Computed values

We ran r2SCAN+rVV10 on a surface Si atom (bonded to 4 Ni and Si; level with the surface's top heavy atom; one of 4 alike) of bare NiSi (010) substrate (Pnma axes, b < a, c) (remark: the thin slab distorts; the surface is metastable, as it has a lower form) and found that its minimum Si–Ni bond length is 2.22 Å, its longest Si-Ni bond distance is 2.36 Å and its bond distance R(Si–Si) is 2.46 Å.